alpha-As₂Te₃ [C2/m], K incorporated on the As sublattice (KAs), 4i site, CN = 3 (Te), mean d = 2.67 Å
functional: r²SCAN+rVV10 with HSE06 band edges
remark: a lower state may be missing; not converged with the cell's size; spin-orbit coupling matters here, and is left out; this method missed its lab check
trap level Et − Ev (−2/0): 0.22 eV
trap depth Ec − Et (−2/0): 0.54 eV

wurtzite GaN, vacancy-Mg pair (VGa–MgGa), total magnetic moment 3 μB for q = -1 and 2 μB for q = -2
functional: hybrid DFT (HSE06)
remark: the spin is unsure; the pair isn't bound at some charges
trap level Et − Ev (−2/−1): 1.67 eV
trap depth Ec − Et (−2/−1): 1.54 eV

polar orthorhombic HfO₂ [Pca2₁], La-F pair (LaHf–FO), minimum-energy configuration at every charge state
functional: hybrid DFT (HSE06)
remark: not checked against measurements
trap level Et − Ev (−2/0): 5.53 eV
pressure coefficient of the (0/-2) transition level relative to the valence band maximum: 8 meV/GPa
shift per unit pressure of the (0/-2) trap depth measured from the conduction band edge, EC − ET: 1 meV/GPa

zinc blende GaAs, H-Cu pair (Hᵢ–Cu_Ga), total magnetic moment 1 μB for q = 0 and 0 μB for q = -1
functional: hybrid DFT (HSE06)
trap level Et − Ev (−1/0): 0.19 eV
trap depth Ec − Et (−1/0): 1.16 eV